First-principles data

r2SCAN+rVV10 run on amorphous SiBCN with 8% H (modelled as Si28B24N54C8H10), reaction Si-N + HBr → Si-Br + H-N of one molecule with one Si-N bond, at one 1.76 Å bond picked for a low transition state, with the attacked Si bonded to 4 N, and the leaving N to 1 H and 2 Si at angles of 123° and 123° to the bond (remark: this method missed its lab check on reaction energies; the glass is a bond-switching model; this glass's gap and easiest reactions may be those of defects; the molecule splits at another bond first; the attacked bond doesn't fully break) finished: Gibbs free energy of reaction at 25 °C with each gas at 1 bar = -0.46 eV, Gibbs free energy of reaction at 400 °C with each gas at 1 bar = 0.09 eV, Gibbs free energy of reaction at 900 °C with each gas at 1 bar = 0.80 eV
r2SCAN+rVV10 run on CaMgSi₂O₆ glass, reaction Ca-O + NH3 → Ca-NH2 + H-O of one molecule with one Ca-O bond, at one 2.38 Å bond chosen for a low-lying TS, where the attacked Ca has 5 O neighbors and the leaving O has 1 Si and 3 Ca, at 112°, 118° and 136° to the bond (remark: this method missed its lab check on reaction energies; a learned potential made the glass; other bonds change too; the search is unsure in glasses with a metal) finished: Gibbs free energy of reaction at 25 °C with each gas at 1 bar = 1.19 eV, Gibbs free energy of reaction at 400 °C with each gas at 1 bar = 1.82 eV, Gibbs free energy of reaction at 900 °C with each gas at 1 bar = 2.62 eV
r2SCAN+rVV10 run on amorphous SiOCN containing 11 atomic percent hydrogen (modeled as Si₄₀O₄₀N₁₈C₁₀H₁₄), reaction Si-C + H2S → Si-SH + H-C of one molecule with one Si-C bond, one 2.03 Å bond selected for a low-lying TS, attacked Si [1 O, 1 N, 2 C], leaving C [4 Si], angles 99°, 115°, 116° to the bond (remark: this method missed its lab check on reaction energies; the glass is a bond-switching model) finished: Gibbs free energy of reaction at 25 °C with each gas at 1 bar = 0.94 eV, Gibbs free energy of reaction at 400 °C with each gas at 1 bar = 1.58 eV, Gibbs free energy of reaction at 900 °C with each gas at 1 bar = 2.41 eV
r2SCAN+rVV10 run on SiOₓ glass (x = 1.5, simulated as Si₄₄O₆₆), reaction Si-O + NH3 → Si-NH2 + H-O of one molecule with one Si-O bond, for one representative 1.63 Å Si–O bond, attacked Si coordinated by 4 O, leaving O by 2 Si, Si–O–Si angle 156° (remark: this method missed its lab check on reaction energies; the glass is a bond-switching model) finished: Gibbs free energy of reaction at 25 °C with each gas at 1 bar = 1.51 eV, Gibbs free energy of reaction at 400 °C with each gas at 1 bar = 2.13 eV, Gibbs free energy of reaction at 900 °C with each gas at 1 bar = 2.91 eV
r2SCAN+rVV10 run on SiO₂ glass with six Si atoms per OH group (represented by Si₃₆O₇₅H₆), reaction Si-O + H2S → Si-SH + H-O of one molecule with one Si-O bond, for one representative 1.61 Å Si–O bond, attacked Si coordinated by 4 O, leaving O by 2 Si, Si–O–Si angle 150° (remark: this method missed its lab check on reaction energies; the glass is a bond-switching model) finished: Gibbs free energy of reaction at 25 °C with each gas at 1 bar = 2.26 eV, Gibbs free energy of reaction at 400 °C with each gas at 1 bar = 2.88 eV, Gibbs free energy of reaction at 900 °C with each gas at 1 bar = 3.65 eV
r2SCAN+rVV10 run on SiOₓ glass (x = 1.75, simulated as Si₄₀O₇₀), reaction Si-Si + HBr → Si-Br + H-Si of one molecule with one Si-Si bond, one bond (d = 2.3 Å) picked for its low-lying product, attacked Si with 3 O and 1 Si neighbours, leaving Si with 3 O and 1 Si neighbours at 110°, 110°, 111° to the bond (remark: this method missed its lab check on reaction energies; the glass is a bond-switching model) finished: Gibbs free energy of reaction at 25 °C with each gas at 1 bar = -0.16 eV, Gibbs free energy of reaction at 400 °C with each gas at 1 bar = 0.45 eV, Gibbs free energy of reaction at 900 °C with each gas at 1 bar = 1.24 eV
r2SCAN+rVV10 run on amorphous GeSe2, reaction Ge-Se + HF → Ge-F + H-Se of one molecule with one Ge-Se bond, at one 2.37 Å bond picked as typical, with the attacked Ge bonded to 4 Se, and the leaving Se to 2 Ge at an angle of 98° to the bond (remark: this method missed its lab check on reaction energies; a learned potential made the glass) finished: Gibbs free energy of reaction at 25 °C with each gas at 1 bar = 0.54 eV, Gibbs free energy of reaction at 400 °C with each gas at 1 bar = 1.05 eV, Gibbs free energy of reaction at 900 °C with each gas at 1 bar = 1.70 eV
r2SCAN+rVV10 run on Ta₃N₅ glass, reaction Ta-N + HBr → Ta-Br + H-N of one molecule with one Ta-N bond, one typical site with d(Ta–N) = 2.04 Å, CN(attacked Ta) = 5 N, CN(leaving N) = 4 Ta, ∠Ta–N–Ta = 97°, 98° and 140° to this bond (remark: this method missed its lab check on reaction energies; a learned potential made the glass; other bonds change too; the search is unsure in glasses with a metal; the molecule splits at another bond first; the attacked bond doesn't fully break) finished: Gibbs free energy of reaction at 25 °C with each gas at 1 bar = 3.04 eV, Gibbs free energy of reaction at 400 °C with each gas at 1 bar = 3.67 eV, Gibbs free energy of reaction at 900 °C with each gas at 1 bar = 4.49 eV